DFT results

- Y3Sc2In2N7 (space group R-3m): DFT (PBEsol) elastic stiffness coefficient c13 95.97 GPa, elastic stiffness coefficient c33 342.6 GPa, elastic stiffness coefficient c44 93.62 GPa, Poisson's ratio (Voigt–Reuss–Hill average) 0.253, longitudinal wave speed cL in a polycrystal 7.197 km s⁻¹, transverse sound velocity vt of the polycrystalline aggregate 4.140 km s⁻¹
- rhombohedral yttrium niobium nitride (YNbN2) (space group R-3m): HSE06 hybrid DFT elastic stiffness coefficient c13 161.1 GPa, elastic stiffness coefficient c33 456.8 GPa, elastic stiffness coefficient c44 178.5 GPa, Poisson's ratio (Voigt–Reuss–Hill average) 0.243, longitudinal wave speed cL in a polycrystal 7.977 km s⁻¹, transverse sound velocity vt of the polycrystalline aggregate 4.649 km s⁻¹
- rhombohedral cadmium titanium nitride (CdTiN2) (space group R-3m): DFT (PBEsol) elastic stiffness coefficient c13 123.7 GPa, elastic stiffness coefficient c33 333.6 GPa, elastic stiffness coefficient c44 24.29 GPa, Poisson's ratio (Voigt–Reuss–Hill average) 0.354
- trigonal Al2AsSb (space group P3m1): DFT (PBEsol) elastic stiffness coefficient c13 30.76 GPa, elastic stiffness coefficient c33 127.2 GPa, elastic stiffness coefficient c44 26.05 GPa, Poisson's ratio (Voigt–Reuss–Hill average) 0.274, HV (empirical estimate) 4.880 GPa, longitudinal wave speed cL in a polycrystal 5.087 km s⁻¹
- rhombohedral Ba3Sb2S4Te2 (space group R-3m): rVV10 elastic stiffness coefficient c13 29.18 GPa, elastic stiffness coefficient c33 53.26 GPa, elastic stiffness coefficient c44 27.94 GPa, Poisson's ratio (Voigt–Reuss–Hill average) 0.276
- tetragonal Ti2MoAl intermetallic (space group P4/mmm): HSE06 hybrid DFT elastic stiffness coefficient c13 94.93 GPa, elastic stiffness coefficient c33 223.6 GPa, elastic stiffness coefficient c44 44.14 GPa, Poisson's ratio (Voigt–Reuss–Hill average) 0.322, longitudinal wave speed cL in a polycrystal 6.338 km s⁻¹, transverse sound velocity vt of the polycrystalline aggregate 3.247 km s⁻¹
- tetragonal Ga5PAs4 (space group I-4): HISS elastic stiffness coefficient c13 56.89 GPa, elastic stiffness coefficient c33 135.0 GPa, elastic stiffness coefficient c44 69.07 GPa, Poisson's ratio (Voigt–Reuss–Hill average) 0.229, HV (empirical estimate) 8.297 GPa, longitudinal wave speed cL in a polycrystal 5.509 km s⁻¹
- TiNbMoSi (space group P4mm): HSE06 hybrid DFT elastic stiffness coefficient c13 125.2 GPa, elastic stiffness coefficient c33 367.2 GPa, elastic stiffness coefficient c44 97.92 GPa, Poisson's ratio (Voigt–Reuss–Hill average) 0.300, longitudinal wave speed cL in a polycrystal 6.701 km s⁻¹, transverse sound velocity vt of the polycrystalline aggregate 3.582 km s⁻¹
- tetragonal lead gallium aluminum sulfide (PbGaAlS4) (space group P4/nbm): DFT (PBEsol) elastic stiffness coefficient c13 21.69 GPa, elastic stiffness coefficient c33 116.0 GPa, elastic stiffness coefficient c44 21.76 GPa, Poisson's ratio (Voigt–Reuss–Hill average) 0.271, longitudinal wave speed cL in a polycrystal 4.032 km s⁻¹, transverse sound velocity vt of the polycrystalline aggregate 2.261 km s⁻¹
- SrIrFeB2 (space group I-4m2): DFT (PBEsol) elastic stiffness coefficient c13 46.84 GPa, elastic stiffness coefficient c33 138.5 GPa, elastic stiffness coefficient c44 34.69 GPa, highest spin magnetic moment among all atomic sites 0.451 μ_B, Poisson's ratio (Voigt–Reuss–Hill average) 0.254, longitudinal wave speed cL in a polycrystal 4.627 km s⁻¹
- tetragonal Ag4I3Br (space group I-42m): GFN1-xTB (tight binding) elastic stiffness coefficient c13 36.81 GPa, elastic stiffness coefficient c33 47.22 GPa, elastic stiffness coefficient c44 11.34 GPa, Poisson's ratio (Voigt–Reuss–Hill average) 0.403, longitudinal wave speed cL in a polycrystal 3.117 km s⁻¹, transverse sound velocity vt of the polycrystalline aggregate 1.256 km s⁻¹
- tetragonal magnesium mercury zinc telluride (Mg2HgZnTe4) (space group P-4m2): BEEF-vdW elastic stiffness coefficient c13 28.00 GPa, elastic stiffness coefficient c33 45.41 GPa, elastic stiffness coefficient c44 18.65 GPa, Poisson's ratio (Voigt–Reuss–Hill average) 0.320, longitudinal wave speed cL in a polycrystal 3.250 km s⁻¹, transverse sound velocity vt of the polycrystalline aggregate 1.674 km s⁻¹
- TaRh2Ni (space group P4/mmm): DFT (PBEsol) elastic stiffness coefficient c13 215.8 GPa, elastic stiffness coefficient c33 408.5 GPa, elastic stiffness coefficient c44 166.6 GPa, free-carrier plasma energy averaged over all directions 4.338 eV, in-plane Drude plasma frequency 4.470 eV, c-axis Drude plasma frequency 4.060 eV
- tetragonal VPd2Au intermetallic (space group P4/mmm): DFT-LDA elastic stiffness coefficient c13 173.3 GPa, elastic stiffness coefficient c33 288.8 GPa, elastic stiffness coefficient c44 80.33 GPa, Poisson's ratio (Voigt–Reuss–Hill average) 0.354, longitudinal wave speed cL in a polycrystal 4.840 km s⁻¹, transverse sound velocity vt of the polycrystalline aggregate 2.303 km s⁻¹
- trigonal mercury gallium chloride (HgGaCl) (space group P3m1): r2SCAN+rVV10 elastic stiffness coefficient c13 18.92 GPa, elastic stiffness coefficient c33 21.23 GPa, elastic stiffness coefficient c44 10.28 GPa, Poisson's ratio (Voigt–Reuss–Hill average) 0.415, longitudinal wave speed cL in a polycrystal 2.055 km s⁻¹, transverse sound velocity vt of the polycrystalline aggregate 0.782 km s⁻¹
- tetragonal CoPt2Cu intermetallic (space group P4/mmm): HSE06 hybrid DFT elastic stiffness coefficient c13 160.5 GPa, elastic stiffness coefficient c33 216.2 GPa, elastic stiffness coefficient c44 85.46 GPa, highest spin magnetic moment among all atomic sites 2.506 μ_B, Poisson's ratio (Voigt–Reuss–Hill average) 0.343, longitudinal wave speed cL in a polycrystal 4.215 km s⁻¹
- BaPbSe2 (space group R-3m): DFT (PBEsol) elastic stiffness coefficient c13 37.63 GPa, elastic stiffness coefficient c33 67.23 GPa, elastic stiffness coefficient c44 37.83 GPa, Poisson's ratio (Voigt–Reuss–Hill average) 0.280, longitudinal wave speed cL in a polycrystal 3.450 km s⁻¹, transverse sound velocity vt of the polycrystalline aggregate 1.906 km s⁻¹
- AgCd2InS4 (space group I-42m): DFT (PBEsol) elastic stiffness coefficient c13 55.69 GPa, elastic stiffness coefficient c33 74.32 GPa, elastic stiffness coefficient c44 24.71 GPa, Poisson's ratio (Voigt–Reuss–Hill average) 0.375, longitudinal wave speed cL in a polycrystal 4.147 km s⁻¹, transverse sound velocity vt of the polycrystalline aggregate 1.853 km s⁻¹
- rhombohedral zirconium tin nitride (Zr2SnN) (space group R-3m): HSE06 hybrid DFT elastic stiffness coefficient c13 94.70 GPa, elastic stiffness coefficient c33 258.4 GPa, elastic stiffness coefficient c44 38.37 GPa, Poisson's ratio (Voigt–Reuss–Hill average) 0.329, longitudinal wave speed cL in a polycrystal 5.452 km s⁻¹, transverse sound velocity vt of the polycrystalline aggregate 2.755 km s⁻¹
- trigonal PtSn2S4Se2 (space group P3m1): HSE06+D3(BJ) elastic stiffness coefficient c13 24.03 GPa, elastic stiffness coefficient c33 37.63 GPa, elastic stiffness coefficient c44 17.54 GPa, Poisson's ratio (Voigt–Reuss–Hill average) 0.242
- tetragonal yttrium scandium selenide (YScSe2) (space group P4/mmm): HSE06 hybrid DFT elastic stiffness coefficient c13 27.67 GPa, elastic stiffness coefficient c33 199.6 GPa, elastic stiffness coefficient c44 17.26 GPa, Poisson's ratio (Voigt–Reuss–Hill average) 0.321, longitudinal wave speed cL in a polycrystal 4.922 km s⁻¹, transverse sound velocity vt of the polycrystalline aggregate 2.527 km s⁻¹
- rhombohedral zirconium zinc nitride (Zr2ZnN) (space group R-3m): DFT (PBEsol) elastic stiffness coefficient c13 89.48 GPa, elastic stiffness coefficient c33 196.1 GPa, elastic stiffness coefficient c44 59.18 GPa, Poisson's ratio (Voigt–Reuss–Hill average) 0.310, longitudinal wave speed cL in a polycrystal 5.557 km s⁻¹, transverse sound velocity vt of the polycrystalline aggregate 2.918 km s⁻¹
- hexagonal tungsten vanadium titanium carbide (WVTiC3) (space group P-6): DFT (PBEsol) elastic stiffness coefficient c13 159.1 GPa, elastic stiffness coefficient c33 744.3 GPa, elastic stiffness coefficient c44 94.74 GPa, highest spin magnetic moment among all atomic sites 0.062 μ_B, Poisson's ratio (Voigt–Reuss–Hill average) 0.305, longitudinal wave speed cL in a polycrystal 7.292 km s⁻¹
- tetragonal HfIrAg2 intermetallic (space group P4/mmm): DFT (PBEsol) elastic stiffness coefficient c13 125.9 GPa, elastic stiffness coefficient c33 194.4 GPa, elastic stiffness coefficient c44 33.79 GPa, free-carrier plasma energy averaged over all directions 4.488 eV, in-plane Drude plasma frequency 4.753 eV, c-axis Drude plasma frequency 3.904 eV
- tetragonal AlAgSiS4 (space group I-4): N12 elastic stiffness coefficient c13 37.85 GPa, elastic stiffness coefficient c33 62.08 GPa, elastic stiffness coefficient c44 28.60 GPa, Poisson's ratio (Voigt–Reuss–Hill average) 0.292, longitudinal wave speed cL in a polycrystal 4.661 km s⁻¹, transverse sound velocity vt of the polycrystalline aggregate 2.528 km s⁻¹
- hexagonal IrRh intermetallic (space group P-6m2): DFT (PBEsol) elastic stiffness coefficient c13 227.8 GPa, elastic stiffness coefficient c33 584.9 GPa, elastic stiffness coefficient c44 98.42 GPa, Poisson's ratio (Voigt–Reuss–Hill average) 0.318, longitudinal wave speed cL in a polycrystal 5.473 km s⁻¹, transverse sound velocity vt of the polycrystalline aggregate 2.826 km s⁻¹
- hexagonal calcium gold arsenide (CaAuAs) (space group P-6m2): HSE06 hybrid DFT elastic stiffness coefficient c13 21.92 GPa, elastic stiffness coefficient c33 91.75 GPa, elastic stiffness coefficient c44 17.92 GPa, Poisson's ratio (Voigt–Reuss–Hill average) 0.320, longitudinal wave speed cL in a polycrystal 3.664 km s⁻¹, transverse sound velocity vt of the polycrystalline aggregate 1.887 km s⁻¹
- tetragonal radium strontium oxide (Ra4SrO5) (space group I4/m): DFT (PBEsol) elastic stiffness coefficient c13 42.59 GPa, elastic stiffness coefficient c33 119.0 GPa, elastic stiffness coefficient c44 31.19 GPa, Poisson's ratio (Voigt–Reuss–Hill average) 0.288, longitudinal wave speed cL in a polycrystal 3.733 km s⁻¹, transverse sound velocity vt of the polycrystalline aggregate 2.035 km s⁻¹
- tetragonal Zr2AgGa intermetallic (space group P4/mmm): SOGGA elastic stiffness coefficient c13 104.0 GPa, elastic stiffness coefficient c33 178.8 GPa, elastic stiffness coefficient c44 85.19 GPa, Poisson's ratio (Voigt–Reuss–Hill average) 0.327, longitudinal wave speed cL in a polycrystal 4.756 km s⁻¹, transverse sound velocity vt of the polycrystalline aggregate 2.410 km s⁻¹
- Cd5HgZn2S8 (space group P3m1): DFT (PBEsol) elastic stiffness coefficient c13 46.91 GPa, elastic stiffness coefficient c33 111.6 GPa, elastic stiffness coefficient c44 16.38 GPa, Poisson's ratio (Voigt–Reuss–Hill average) 0.363, longitudinal wave speed cL in a polycrystal 4.177 km s⁻¹, transverse sound velocity vt of the polycrystalline aggregate 1.935 km s⁻¹
- NbTa3 (space group P4/mmm): DFT (PBEsol) elastic stiffness coefficient c13 161.4 GPa, elastic stiffness coefficient c33 280.0 GPa, elastic stiffness coefficient c44 61.57 GPa, Poisson's ratio (Voigt–Reuss–Hill average) 0.364, longitudinal wave speed cL in a polycrystal 4.343 km s⁻¹, transverse sound velocity vt of the polycrystalline aggregate 2.005 km s⁻¹
- rhombohedral Bi2Sr3O4Te2 (space group R-3m): HSE06+D3(BJ) elastic stiffness coefficient c13 36.10 GPa, elastic stiffness coefficient c33 85.46 GPa, elastic stiffness coefficient c44 30.36 GPa, Poisson's ratio (Voigt–Reuss–Hill average) 0.295, longitudinal wave speed cL in a polycrystal 3.775 km s⁻¹, transverse sound velocity vt of the polycrystalline aggregate 2.037 km s⁻¹